With r2SCAN, we obtain for KCa$_3$RhO$_6$ in No. 167 a closest Rh–O contact distance of 1.98 Å, a closest Ca–O contact distance of 2.38 Å and a closest K–O contact distance of 2.54 Å.
Calculations on La$_2$IrZn$_2$ in No. 12 with r2SCAN yield a hyperbolic window width of 0.00 eV and an absorptive part ε$_2$ of the interband dielectric function averaged from 800 to 2500 nm of 40.